Calculated properties

Crystal  Space group  System  Method  Remark  Result
NdS  Fm-3m  -  r2SCAN  -  density of states within about 0.2 eV of the Fermi energy 1.387 states/eV per atom; mean Fermi velocity ⟨vF⟩ 1.942 10⁵ m/s; spin polarization near EF 78.37 %; modulus of rigidity (Hill average) 40.87 GPa; isotropic Young's modulus in the Voigt–Reuss–Hill (VRH) scheme 109.4 GPa; elastic constant C11 206.4 GPa
SnZnTe₂  R3̄m  -  PBEsol  -  density of states within about 0.2 eV of the Fermi energy 0.323 states/eV per atom; mean Fermi velocity ⟨vF⟩ 7.659 10⁵ m/s
Li2TaNbSe6  P4/m  -  LDA  -  density of states within about 0.2 eV of the Fermi energy 0.267 states/eV per atom
FeB-type TiSi  -  -  PBEsol  -  density of states within about 0.2 eV of the Fermi energy 0.886 states/eV per atom
CrB-type YSi  Cmcm  biaxial ε∥ = +2.4%, (100) plane  PBE  -  density of states within about 0.2 eV of the Fermi energy 0.588 states/eV per atom; mean Fermi velocity ⟨vF⟩ 4.048 10⁵ m/s; E_strain 13.33 meV atom⁻¹; mean biaxial stress (tension positive) 3.878 GPa
RbCuMnN₂  P4̄m2  -  SCAN  -  density of states within about 0.2 eV of the Fermi energy 0.325 states/eV per atom; spin polarization near EF 99.99 %; largest local spin magnetic moment μ_spin 3.399 μ_B
NbWP2Cl2  P-6m2  -  PBEsol  doubtful: the k-mesh, or the interpolation on it, may be too coarse  density of states within about 0.2 eV of the Fermi energy 0.543 states/eV per atom
PbVGe₂  R3m  -  PBE  not the ground state  density of states within about 0.2 eV of the Fermi energy 0.740 states/eV per atom; mean Fermi velocity ⟨vF⟩ 3.177 10⁵ m/s; spin polarization near EF 7.90 %; largest local spin magnetic moment μ_spin 1.986 μ_B
AuPdSn₂  P3̄m1  -  PBE  -  density of states within about 0.2 eV of the Fermi energy 0.361 states/eV per atom; mean Fermi velocity ⟨vF⟩ 9.626 10⁵ m/s
FeCoPtNi  Pmmm  -  LDA  -  density of states within about 0.2 eV of the Fermi energy 0.794 states/eV per atom; mean Fermi velocity ⟨vF⟩ 3.485 10⁵ m/s; spin polarization near EF -33.73 %; largest local spin magnetic moment μ_spin 2.737 μ_B
WReTe4  -  sheet  revPBE  -  density of states within about 0.2 eV of the Fermi energy 0.336 states/eV per atom
Ga₂Cu  P3̄m1  in the Al₂Cu lattice  PBE  -  density of states within about 0.2 eV of the Fermi energy 0.280 states/eV per atom; mean Fermi velocity ⟨vF⟩ 10.26 10⁵ m/s; ħω_p (directional average) 8.793 eV; basal-plane Drude plasma energy ħω_p 9.687 eV; Drude plasma frequency for light polarized along c 6.653 eV; orientation-averaged ρλ product 8.319 10⁻¹⁶ Ω m²
Pt₃NiAl₄  R3  biaxial ε∥ = -0.5%, (0001) plane  LDA  -  density of states within about 0.2 eV of the Fermi energy 0.182 states/eV per atom; E_strain 0.725 meV atom⁻¹; mean biaxial stress (tension positive) -1.718 GPa
ZrNbN2  P4/mmm  -  PBEsol  -  density of states within about 0.2 eV of the Fermi energy 0.440 states/eV per atom
ZrVN₂  P3̄m1  -  RPBE  -  density of states within about 0.2 eV of the Fermi energy 0.468 states/eV per atom; mean Fermi velocity ⟨vF⟩ 3.121 10⁵ m/s; spin polarization near EF 41.58 %; largest local spin magnetic moment μ_spin 1.207 μ_B
fluorite-type LuH₂  Fm3̄m  -  WC  -  density of states within about 0.2 eV of the Fermi energy 0.196 states/eV per atom; mean Fermi velocity ⟨vF⟩ 7.106 10⁵ m/s
K₂TiMoO₆  P4/mmm  under 20 GPa pressure  PBE  -  density of states within about 0.2 eV of the Fermi energy 0.088 states/eV per atom
HfPtSiP  P4/nmm  -  LDA  -  density of states within about 0.2 eV of the Fermi energy 0.423 states/eV per atom
Pt₃GeSi  Cmcm  biaxial ε∥ = -1%, (001) plane  PBE  doubtful  density of states within about 0.2 eV of the Fermi energy 0.342 states/eV per atom; E_strain 1.695 meV atom⁻¹
FeCrSiGe  P2₁  -  WC  -  density of states within about 0.2 eV of the Fermi energy 0.880 states/eV per atom; spin polarization near EF -10.25 %; largest local spin magnetic moment μ_spin 0.657 μ_B
CeAlSn  I4₁md  -  r2SCAN  -  density of states within about 0.2 eV of the Fermi energy 1.716 states/eV per atom; spin polarization near EF 86.55 %; largest local spin magnetic moment μ_spin 0.957 μ_B
Li₂I₃  R3̄c  in the Ag₂I₃ lattice  PBEsol  -  density of states within about 0.2 eV of the Fermi energy 1.139 states/eV per atom
YGa₂  P6/mmm  -  PW91  -  density of states within about 0.2 eV of the Fermi energy 0.418 states/eV per atom; mean Fermi velocity ⟨vF⟩ 6.370 10⁵ m/s
MoReS₄  Cm  -  r²SCAN+rVV10  -  density of states within about 0.2 eV of the Fermi energy 0.466 states/eV per atom